Computed values

Within HSE06, a (110) slab of Ni$_{3}$InAl$_{2}$ (~8 Å thick, indexed on the ordered crystal's axes, outermost Al replaced by Ga) (remark: doubtful) is found to have an electron work function of 4.7 eV.
Within HSE06, V$_{2}$MoMn in Pmma is found to have a formation enthalpy of 0.2 eV/atom.
Within MACE-MPA-0 (machine-learned potential), V$_{3}$Cr$_{4}$W in Im-3m is found to have a formation enthalpy of -0.1 eV/atom.
Mn substituting for Sn in Sn2TiO4 in P42/mbc (1 in 8) was studied in r2SCAN, where its total magnetic moment per cell equals 5 Bohr magnetons and its largest local spin magnetic moment μ$_{spin}$ equals 4.067 Bohr magnetons.
PtPd5 in C2/m was studied in r2SCAN, where its mean density of states in a window of roughly ±0.4 eV centred on E$_{F}$ equals 1.666 states/eV per atom.
Mg$_{2}$Pb$_{3}$S$_{3}$Se$_{2}$ in R3m was studied in HISS+SOC, where its average electron effective mass equals 0.34 m_e.
Within PBEsol, the point defect $\mathrm{Si_{Mg}}$ in wolframite-type MgMoO$_{4}$ (25% Si-doped) (remark: doubtful: the cells may be in different spin or electronic states, so their differences needn't come from the stated change) is found to have a total magnetic moment per cell of 0.003 Bohr magnetons and a largest local spin magnetic moment μ$_{spin}$ of 0.295 Bohr magnetons.
Cr$_{12}$Fe$_{2}$Ru in I4/m was studied in PET-OMat-S (machine-learned potential), where its arithmetic mean of the Voigt and Reuss shear moduli equals 106.0 GPa, its isotropic Young's modulus in the Voigt–Reuss–Hill (VRH) scheme equals 269.9 GPa, its c$_{11}$ equals 343.9 GPa, its c$_{12}$ equals 134.0 GPa, its c$_{13}$ equals 123.1 GPa and its c$_{33}$ equals 340.7 GPa.
Within r2SCAN, Hg3Zn5SSe7 in Pm is found to have a lattice parameter a of 8.250 Å, a lattice constant b of 4.101 Å and a unit-cell parameter c of 12.36 Å.
Within r2SCAN+D3(BJ)-ATM, the point defect $\mathrm{As_{Se}}$ in Fr$_{2}$PdSe$_{2}$ in Immm (1 out of 14) is found to have a total magnetic moment per cell of 1 Bohr magnetons and a largest local spin magnetic moment μ$_{spin}$ of 0.314 Bohr magnetons.
Within HSE06, Sn substituting for Sb (site 1 of 2) in In2AsSb in P1 (1 in 8) is found to have a computed energy of the lowest unoccupied state relative to the highest occupied state of 0.000 eV.
W$_{3}$AgRh$_{8}$ in P-1 (intermediate pair configuration) was studied in PET-MAD-S 1.6 (machine-learned potential), where its pair interaction energy (negative = attractive) equals -0.014 eV.